When C20H8F10O4 (P-1) is calculated with r²SCAN+rVV10, the conduction-band effective mass is 4.20 m0.
We ran r²SCAN on Ta3NbV8 (P3m1) and found that its unscreened Drude plasma frequency ħω_p is 2.57 eV, its lowest bare plasma energy over all polarisations is 2.31 eV, its lowest plasmon frequency is 9.95 eV, its fraction of incident sunlight absorbed by an opaque specimen is 37 %, its visible transmittance T_vis at a film thickness of 10 nm is 10 % and its width of the hyperbolic frequency range is 0.00 eV.
We ran r²SCAN on Y2Cu3GaAl4 (P-4m2) and found that its average Bader volume of Y is 16.2 Å3, its average Bader volume of Cu is 24.2 Å3, its average Bader volume of Ga is 23.9 Å3 and its average Bader volume of Al is 11.4 Å3.
When K2CaCdP2 (Ibam) is calculated with r²SCAN+rVV10 shifted to the HSE06 gap, the computed absorption onset relative to the band gap is 0.32 eV, the threshold energy for direct absorption of 10 per micrometer is 2.75 eV, the α_direct at λ = 589 nm is 0.64 per μm and the η_max of an ideal 0.5 μm thick solar cell (direct transitions only) is 16.5 %.
We ran r²SCAN+rVV10 on K2SeS3 (P2_1/c) and found that its average Bader volume of K is 21.9 Å3, its average Bader volume of Se is 24.3 Å3 and its average Bader volume of S is 37.2 Å3.
We ran r²SCAN on Ca2MnIr2 (Immm) and found that its DOS at the Fermi level is 0.46 per eV per atom.
When C12H16CuN2O8 (P-1) is calculated with r²SCAN+rVV10, the conduction-band effective mass is 19.00 m0.
We ran r²SCAN+rVV10 on C17H12FN3OS2 (P-1) and found that its mean Bader effective charge QB of C is 0.19 e, its mean Bader effective charge QB of H is 0.08 e, its mean Bader effective charge QB of O is -1.22 e, its mean Bader effective charge QB of N is -0.92 e, its mean Bader effective charge QB of S is 0.21 e and its mean Bader effective charge QB of F is -0.69 e.
We ran r²SCAN+U on CoCrO4·H2O (C2/c) and found that its computed minimum vertical gap between the valence and conduction bands is 2.11 eV.
We ran r²SCAN on Li2HgRhF8 (Cmmm) and found that its electron effective mass for density of states calculations is 27 m0, its effective DOS Nc (T = 300 K) is 3.6e+21 per cm³, its CB1–CB2 separation within the CBM spin channel is 2.00 eV, its mh* is 6.5 m0, its effective hole mass for density of states calculations is 15 m0 and its Nv at 300 K is 1.4e+21 per cm³.
When Pb3Zr2TiO9 (Cm) is calculated with r²SCAN, the VB1–VB2 splitting is 0.21 eV.
We ran r²SCAN on Sr4AgSn8 (Pmm2) and found that its electronic density of states N(EF) with SO coupling is 0.52 per eV per atom.
When CuNiF4 (Pc) is calculated with r²SCAN+U, the size of the Ni NMR quadrupolar coupling CQ is 0.898 MHz and the position of the highest-frequency peak in the nickel NQR spectrum is 0.486 MHz.
When HfTi3Sb2 (Pmc21) is calculated with r²SCAN, the average Bader volume of Hf is 17.4 Å3, the average Bader volume of Ti is 13.5 Å3 and the average Bader volume of Sb is 29.5 Å3.
When Li2BaBe4O6 (P4/ncc) is calculated with r²SCAN, the main component Vzz of the EFG tensor at Li is -0.197 ×10²¹ V/m², the asymmetry parameter of the electric field gradient at Li is 0.41, the size of the Li NMR quadrupolar coupling CQ is 0.190 MHz, the position of the highest-frequency peak in the lithium NQR spectrum is 0.098 MHz, the main component Vzz of the EFG tensor at Ba is -2.31 ×10²¹ V/m² and the asymmetry parameter of the electric field gradient at Ba is 0.00.
When YAgSeS (P21) is calculated with r²SCAN shifted to the HSE06 gap, the refractive index (589 nm, nearly ⊥ bc plane) is 2.86, the n(589 nm) at 8° from c is 2.94 and the refractive index along the b axis at 589 nm is 2.94.
When CoPd4Cu (P4/mmm) is calculated with r²SCAN, the unscreened Drude plasma frequency ħω_p is 6.26 eV, the lowest bare plasma energy over all polarisations is 5.10 eV, the lowest plasmon frequency is 7.89 eV, the plasmonic quality factor −ε1/ε2 at 633 nm is 0.80, the fraction of incident sunlight absorbed by an opaque specimen is 28 % and the visible transmittance T_vis at a film thickness of 10 nm is 24 %.
We ran r²SCAN on Sc4Ru3Au (P4/mmm) (remark: metallic, and in good metals electrons carry most of the heat) and found that its K/μ is 2.43, its longitudinal sound velocity is 5.18 km/s, its transverse acoustic velocity is 2.67 km/s, its Debye sound velocity vD is 2.99 km/s, its Debye temperature TD is 346 K and its κL,min is 0.89 W m⁻¹ K⁻¹.
When CsK2As (Fm-3m) is calculated with HSE06, the computed bandgap energy is 1.7 eV.
We ran r²SCAN on Y2Ni4Al3 (Cmce) and found that its intensity reflection coefficient at 450 nm is 49 %, its intensity reflection coefficient at 550 nm is 56 %, its intensity reflection coefficient at 633 nm is 58 % and its intensity reflection coefficient at 650 nm is 58 %.
We ran r²SCAN+rVV10 on La2TeS2 (P-3m1) and found that its in-plane (ab) electron effective mass is 0.61 m0 and its electron effective mass along [001] is 0.88 m0.
When Ba2La3Se6 (C2/m) is calculated with r²SCAN+rVV10, the mean Bader effective charge QB of Ba is 1.40 e, the mean Bader effective charge QB of La is 1.78 e and the mean Bader effective charge QB of Se is -1.36 e.
We ran r²SCAN on Ti10FeSb5 (I422) and found that its net spin moment is 0.0 Bohr magnetons per atom.
When ZnFe2Cl8 (C2/m) is calculated with r²SCAN+U+rVV10, the mean Bader effective charge QB of Zn is 1.23 e, the mean Bader effective charge QB of Fe is 1.60 e and the mean Bader effective charge QB of Cl is -0.55 e.
When NaLiNbBr6 (P-31c) is calculated with r²SCAN+rVV10, the mean Bader effective charge QB of Na is 0.88 e, the mean Bader effective charge QB of Li is 0.91 e, the mean Bader effective charge QB of Nb is 1.99 e and the mean Bader effective charge QB of Br is -0.63 e.
We ran r²SCAN+U on AgMgCrF6 (P-31c) and found that its number of electrons in occupied 4d states per Ag atom is 10, its occupied Ag 4d band centre relative to the VBM is -0.62 eV, its number of electrons in occupied 3d states per Cr atom is 3.9, its occupied Cr 3d band centre relative to the VBM is -2.77 eV, its number of electrons in occupied 2p states per F atom is 5.7 and its occupied F 2p band centre relative to the VBM is -4.49 eV.
When Sr3Mg3Al8 (Immm) is calculated with r²SCAN, the CIE L* is 83, the a* value is 1, the CIELAB yellow-blue coordinate b* is -3 and the CIELAB chroma C* is 3.
We ran r²SCAN on Mg4RhPtGe2 (P-6m2) and found that its electronic density of states N(EF) with SO coupling is 0.16 per eV per atom.
When PdI2Br (Pmmn) is calculated with r²SCAN+rVV10, the main component Vzz of the EFG tensor at Br is -43.6 ×10²¹ V/m², the asymmetry parameter of the electric field gradient at Br is 0.00, the size of the Br NMR quadrupolar coupling CQ is 326 MHz and the position of the highest-frequency peak in the bromine NQR spectrum is 163 MHz.
We ran r²SCAN+rVV10 on Ba3Cu2As4 (C2/m) and found that its mean Bader effective charge QB of Ba is 1.31 e, its mean Bader effective charge QB of Cu is -0.05 e and its mean Bader effective charge QB of As is -0.96 e.
We ran r²SCAN on HfB2O5 (P2_1/c) and found that its mh* (16° from c*) is 2.9 m0, its hole effective mass at 16° from the a axis is 5.9 m0 and its mh* along b is 7.3 m0.
When Mn2Ru4GaGe (R-3m) is calculated with r²SCAN, the interband imaginary permittivity ε″ at 0.5 eV is 26, the interband imaginary permittivity ε″ at 0.75 eV is 28, the interband imaginary permittivity ε″ at 1 eV is 36, the interband imaginary permittivity ε″ at 1.25 eV is 33, the interband imaginary permittivity ε″ at 1.5 eV is 29 and the interband imaginary permittivity ε″ at 2 eV is 26.